DFT results

DFT-r2SCAN predicts that CdCuLa2As2O2 (P-4m2, tetragonal) has a calculated band-gap energy of 0.00 eV.
DFT-HSE06 gives Ga2PoSe2 (I41md) a calculated band-gap energy of 2.13 eV.